Task: estimate the HSE06 with independent particles result for Cu3Te3Y [R-3, no. 148] (wavelength: 160).
Answer: absorption coefficient α at λ = 160 nm from the HSE06 band structure 147.29 per μm and ε∞ (HSE06-IPA) 9.81